## [GeCl$_3$]⁻ in aqueous solution, trigonal-pyramidal coordination, total spin 0
ωB97M-V/SMD//B3LYP-D4 with 12 explicit outer waters results
combined IAO charge of all outer-sphere H2O molecules: -0.17 e